Calculated properties

When 197Au Mössbauer spectroscopy of Pd4Au2Zn3 [No. 12] is calculated with r2SCAN meta-GGA, the ΔE_Q(Au) is -0.22 mm/s, the principal EFG component V_zz at the Au site is -1.99 ×10²¹ V/m² and the quadrupole asymmetry parameter for gold is 0.37.
We ran r2SCAN meta-GGA on 197Au Mössbauer spectroscopy of SrAuGa2Ge [No. 44] and found that its ΔE_Q(Au) is -0.79 mm/s, its principal EFG component V_zz at the Au site is -6.63 ×10²¹ V/m² and its quadrupole asymmetry parameter for gold is 0.87.
When the 197Au Mössbauer spectrum of BaAuZn2Al [I4mm] is calculated with r2SCAN meta-GGA, the ΔE_Q(Au) is -1.24 mm/s, the principal EFG component V_zz at the Au site is -11.7 ×10²¹ V/m² and the quadrupole asymmetry parameter for gold is 0.00.
We ran r2SCAN meta-GGA on 197Au Mössbauer spectroscopy of CaAgAu2Ga [No. 119] and found that its ΔE_Q(Au) is -2.75 mm/s, its principal EFG component V_zz at the Au site is -25.9 ×10²¹ V/m² and its quadrupole asymmetry parameter for gold is 0.14.
We ran r2SCAN meta-GGA on 193Ir Mössbauer spectroscopy of Sc4IrAg3 [No. 166] and found that its ΔE_Q(Ir) is 1.32 mm/s, its principal EFG component V_zz at the Ir site is 8.59 ×10²¹ V/m² and its quadrupole asymmetry parameter for iridium is 0.00.
We ran r2SCAN meta-GGA on 197Au Mössbauer spectroscopy of Y4Ni3Au [No. 25] and found that its ΔE_Q(Au) is 2.47 mm/s, its principal EFG component V_zz at the Au site is 21.0 ×10²¹ V/m² and its quadrupole asymmetry parameter for gold is 0.83.
When 193Ir Mössbauer spectroscopy of La2IrS [No. 166] is calculated with r2SCAN+rVV10, the ΔE_Q(Ir) is -1.82 mm/s, the principal EFG component V_zz at the Ir site is -11.8 ×10²¹ V/m² and the quadrupole asymmetry parameter for iridium is 0.00.
We ran r2SCAN meta-GGA on 193Ir Mössbauer spectroscopy of Ta3V8Ir [No. 160] and found that its ΔE_Q(Ir) is -0.04 mm/s, its principal EFG component V_zz at the Ir site is -0.24 ×10²¹ V/m² and its quadrupole asymmetry parameter for iridium is 0.00.
When 197Au Mössbauer spectroscopy of Sr6AuAs2N [No. 14] is calculated with r2SCAN+rVV10, the ΔE_Q(Au) is -5.17 mm/s, the principal EFG component V_zz at the Au site is -48.5 ×10²¹ V/m² and the quadrupole asymmetry parameter for gold is 0.17.
When the 193Ir Mössbauer spectrum of Fe14NiIr [Cmmm] is calculated with r2SCAN meta-GGA, the ΔE_Q(Ir) is 2.12 mm/s, the principal EFG component V_zz at the Ir site is 13.6 ×10²¹ V/m² and the quadrupole asymmetry parameter for iridium is 0.22.
We ran r2SCAN meta-GGA on 193Ir Mössbauer spectroscopy of K4RhIr3S8 [No. 166] and found that its ΔE_Q(Ir) is 1.55 mm/s, its principal EFG component V_zz at the Ir site is 10.0 ×10²¹ V/m² and its quadrupole asymmetry parameter for iridium is 0.18.
When 193Ir Mössbauer spectroscopy of CaZr2Ir2 [No. 139] is calculated with r2SCAN meta-GGA, the ΔE_Q(Ir) is -3.92 mm/s, the principal EFG component V_zz at the Ir site is -25.4 ×10²¹ V/m² and the quadrupole asymmetry parameter for iridium is 0.00.
We ran r2SCAN meta-GGA on 197Au Mössbauer spectroscopy of Sc5Rh4Au [No. 123] and found that its ΔE_Q(Au) is 0.21 mm/s, its principal EFG component V_zz at the Au site is 2.02 ×10²¹ V/m² and its quadrupole asymmetry parameter for gold is 0.00.
When 193Ir Mössbauer spectroscopy of Sr5Ir2Zn5 [No. 12] is calculated with r2SCAN meta-GGA, the ΔE_Q(Ir) is 2.12 mm/s, the principal EFG component V_zz at the Ir site is 13.7 ×10²¹ V/m² and the quadrupole asymmetry parameter for iridium is 0.18.
We ran r2SCAN meta-GGA on 197Au Mössbauer spectroscopy of ZrPd2Au [No. 139] and found that its ΔE_Q(Au) is -2.58 mm/s, its principal EFG component V_zz at the Au site is -24.4 ×10²¹ V/m² and its quadrupole asymmetry parameter for gold is 0.00.
When the 197Au Mössbauer spectrum of BaAuGaGe2 [I-4m2] is calculated with r2SCAN meta-GGA, the ΔE_Q(Au) is -0.75 mm/s, the principal EFG component V_zz at the Au site is -7.03 ×10²¹ V/m² and the quadrupole asymmetry parameter for gold is 0.00.
When 193Ir Mössbauer spectroscopy of Sr3Ir4Ga4 [No. 217] is calculated with r2SCAN meta-GGA, the ΔE_Q(Ir) is -2.48 mm/s, the principal EFG component V_zz at the Ir site is -16.1 ×10²¹ V/m² and the quadrupole asymmetry parameter for iridium is 0.00.
We ran r2SCAN meta-GGA on the 197Au Mössbauer spectrum of Y4Cu2AuSb8 [I-42m] and found that its ΔE_Q(Au) is -0.26 mm/s, its principal EFG component V_zz at the Au site is -2.49 ×10²¹ V/m² and its quadrupole asymmetry parameter for gold is 0.00.
When 197Au Mössbauer spectroscopy of YAuSnTe3 [No. 11] is calculated with r2SCAN+rVV10, the ΔE_Q(Au) is 2.50 mm/s, the principal EFG component V_zz at the Au site is 22.5 ×10²¹ V/m² and the quadrupole asymmetry parameter for gold is 0.55.
When 197Au Mössbauer spectroscopy of AgAu2Te4 [No. 88] is calculated with r2SCAN+rVV10, the ΔE_Q(Au) is 3.29 mm/s, the principal EFG component V_zz at the Au site is 31.0 ×10²¹ V/m² and the quadrupole asymmetry parameter for gold is 0.06.
We ran r2SCAN meta-GGA on 197Au Mössbauer spectroscopy of LiAu2Zn2 [No. 12] and found that its ΔE_Q(Au) is -0.93 mm/s, its principal EFG component V_zz at the Au site is -8.80 ×10²¹ V/m² and its quadrupole asymmetry parameter for gold is 0.04.
We ran r2SCAN meta-GGA on 197Au Mössbauer spectroscopy of Ca8Ir2Au [No. 8] and found that its ΔE_Q(Au) is 1.27 mm/s, its principal EFG component V_zz at the Au site is 10.4 ×10²¹ V/m² and its quadrupole asymmetry parameter for gold is 0.98.
When the 193Ir Mössbauer spectrum of TaRuIrPt [Pmmm] is calculated with r2SCAN meta-GGA, the ΔE_Q(Ir) is 0.98 mm/s, the principal EFG component V_zz at the Ir site is 6.17 ×10²¹ V/m² and the quadrupole asymmetry parameter for iridium is 0.39.
When the 197Au Mössbauer spectrum of Pd3Au2Sn8 [Cmmm] is calculated with r2SCAN meta-GGA, the ΔE_Q(Au) is 0.30 mm/s, the principal EFG component V_zz at the Au site is 2.59 ×10²¹ V/m² and the quadrupole asymmetry parameter for gold is 0.67.